Rb3AcPu2S6 in #12 by r2SCAN+rVV10 -> electron effective mass m* 11.00 m₀
Sc4AuZn3 in #123 by DFT-r2SCAN -> mean Bader charge on scandium atoms 1.50 e, mean Bader charge on gold atoms -1.79 e, mean Bader charge on zinc atoms -1.40 e
LiSmO2 in P21/c by DFT-r2SCAN -> K/G 1.78, longitudinal elastic wave velocity (vl) 5.64 km/s, speed of sound (transverse waves) 3.19 km/s, mean sound velocity vm 3.55 km/s, Debye temperature TD 464 K, minimum phonon thermal conductivity 1.3 W/m-K
Ca2Ag3F7 in #36 by DFT-r2SCAN -> r2SCAN band gap without spin-orbit coupling 1.86 eV
EuCu(SeO3)2 in #15 by r2SCAN+U -> average Bader volume of Eu 16.8 Å3, average Bader volume of Cu 12.0 Å3, average Bader volume of Se 14.9 Å3, average Bader volume of O 14.9 Å3
Mg8Rh2Au in #12 by DFT-r2SCAN -> average Bader volume of Mg 7.0 Å3, average Bader volume of Rh 47.3 Å3, average Bader volume of Au 47.2 Å3
Rb2YBiS4 in P2/m by r2SCAN+rVV10 shifted to the HSE06 gap -> long-wavelength index of refraction 2.42, electronic contribution to the dielectric constant 5.86, index of refraction n for 589 nm light 2.60, double refraction at long wavelengths 0.182, optical anisotropy Δn (589 nm) 0.245, Abbe value 10
Hf4PS5 in #12 by DFT-r2SCAN -> absorption cross section per particle volume (C_abs/V) for a small sphere immersed in water, 400 to 700 nm 18 μm²/μm³, absorption cross section per particle volume (C_abs/V) for a small sphere immersed in water, 700 to 1350 nm 8.6 μm²/μm³
Rb2KAg3As2 in R-3m by r2SCAN+rVV10 -> hole effective mass mh* in the (001) plane 1.4 m₀, hole eff. mass (c direction) 1.2 m₀
Mo2IrB2 in #71 by DFT-r2SCAN -> Drude plasma energy ħΩ_p 4.77 eV, Fermi-surface rms average of vF 4.71 ×10⁵ m/s, λ × ρ0 10.8 ×10⁻¹⁶ Ω m², lowest plasma frequency ωp 4.06 eV, max. plasma freq. 5.79 eV, ρλ product along the best axis 7.46 ×10⁻¹⁶ Ω m²
NaBa2LaF8 in #119 by DFT-r2SCAN -> barium 5p occupation number per atom 5.9, mean energy of the filled barium 5p states measured from the valence band edge -8.04 eV, lanthanum 5d occupation number per atom 0.9, mean energy of the filled lanthanum 5d states measured from the valence band edge -1.53 eV, lanthanum 4f occupation number per atom 0.2, mean energy of the filled lanthanum 4f states measured from the valence band edge -0.70 eV
Na2ZnGe in Cmcm by DFT-r2SCAN (remark: metallic, and in good metals electrons carry most of the heat) -> K/G 1.42, longitudinal elastic wave velocity (vl) 3.93 km/s, speed of sound (transverse waves) 2.36 km/s, mean sound velocity vm 2.61 km/s, Debye temperature TD 274 K, minimum phonon thermal conductivity 0.60 W/m-K
Zr2AuZn6 in #164 by DFT-r2SCAN -> absorption cross section per particle volume (C_abs/V) for a small sphere immersed in water, 400 to 700 nm 16 μm²/μm³, absorption cross section per particle volume (C_abs/V) for a small sphere immersed in water, 700 to 1350 nm 5.3 μm²/μm³
C9H3BCl4F2N2 in #2 by DFT-HSE06 -> computed E_gap 2.00 eV
PrNi9Si2 in #141 by DFT-r2SCAN -> Drude plasma energy ħΩ_p 2.75 eV, Fermi-surface rms average of vF 2.50 ×10⁵ m/s, λ × ρ0 18.3 ×10⁻¹⁶ Ω m², lowest plasma frequency ωp 2.21 eV, max. plasma freq. 3.59 eV, ρλ product along the best axis 11.8 ×10⁻¹⁶ Ω m²
Bi4FeS7 in #12 by DFT-r2SCAN -> Fe spin moment magnitude (with SOC) 3.38 μB